| Crystal | Space group | Theory | Result |
|---|---|---|---|
| GeHfS4 | Cmc2_1 | r2SCAN+rVV10 shifted to the HSE06 gap | refractive index n_a at 589 nm 3.02; n (E ∥ b, λ = 589 nm) 2.85; refractive index along the c axis at 589 nm 3.20 |
| K3LaPr2Te6 | C2/m | r2SCAN+rVV10 shifted to the HSE06 gap | refractive index at 589 nm normal to the ab plane 2.60; n (E ∥ b, λ = 589 nm) 2.91; refractive index n_a at 589 nm 2.91 |
| K2NiSe2 | Immm | r2SCAN+rVV10 shifted to the HSE06 gap | refractive index n_a at 589 nm 2.76; n (E ∥ b, λ = 589 nm) 2.36; refractive index along the c axis at 589 nm 2.00 |
| CaCrF5 | Immm | r2SCAN+U shifted to the HSE06 gap | refractive index n_a at 589 nm 1.46; n (E ∥ b, λ = 589 nm) 1.45; refractive index along the c axis at 589 nm 1.49 |
| Bi4Hf3Pt4 | I-42m | r2SCAN shifted to the HSE06 gap + spin-orbit coupling | refractive index at 589 nm (E ⊥ c) 4.79; refractive index along the c axis at 589 nm 5.16 |
| C20H36Cl2CuN12O8 | P-1 | r2SCAN+rVV10 shifted to the HSE06 gap | RI at 589 nm (vibration direction 8° from a) 1.56; refractive index at 589 nm for light polarized at 31° to b 1.71; refractive index at 23° from [001] at a wavelength of 589 nm 1.79 |
| AgAsLi2S4 | I-42m | r2SCAN shifted to the HSE06 gap | refractive index at 589 nm (E ⊥ c) 2.48; refractive index along the c axis at 589 nm 2.37 |
| C8H10N4O4S | P-1 | r2SCAN+rVV10 shifted to the HSE06 gap | refractive index at 589 nm for light polarized at 20° to b 1.65; RI at 589 nm (vibration direction 32° from a) 2.00; refractive index at 20° from [001] at a wavelength of 589 nm 2.17 |
| Ruddlesden–Popper Fe2O7SrTb2 | - | r2SCAN+U shifted to the HSE06 gap | refractive index at 589 nm (E ⊥ c) 2.17; refractive index along the c axis at 589 nm 2.16 |
| CsLuSe2 | R-3m | r2SCAN+rVV10 shifted to the HSE06 gap | refractive index at 589 nm (E ⊥ c) 2.47; refractive index along the c axis at 589 nm 2.39 |
| AgZnF5 | P-1 | r2SCAN shifted to the HSE06 gap | refractive index at 589 nm for light polarized at 38° to b 1.65; RI at 589 nm (vibration direction 46° from a) 2.11; RI at 589 nm (vibration direction 44° from a) 2.48 |
| AsCuKO4 | I-4 | r2SCAN shifted to the HSE06 gap | refractive index at 589 nm (E ⊥ c) 1.75; refractive index along the c axis at 589 nm 1.66 |
| LiPb2BrCl4 | C2/m | r2SCAN+rVV10 shifted to the HSE06 gap | refractive index at 24° from [001] at a wavelength of 589 nm 2.13; n (E ∥ b, λ = 589 nm) 2.31; RI at 589 nm (vibration direction 47° from a) 2.32 |
| Li3O8PdTl3 | R-3m | r2SCAN shifted to the HSE06 gap | refractive index at 589 nm (E ⊥ c) 2.53; refractive index along the c axis at 589 nm 2.31 |
| stillwellite-type AsBO5Sr | - | r2SCAN shifted to the HSE06 gap | refractive index at 589 nm (E ⊥ c) 1.70; refractive index along the c axis at 589 nm 1.73 |
| In2S3SeZn | P2/m | r2SCAN+rVV10 shifted to the HSE06 gap | 589 nm index of refraction with vibration direction nearly normal to (001) 2.65; n (E ∥ b, λ = 589 nm) 2.67; RI at 589 nm (vibration direction 3° from a) 2.70 |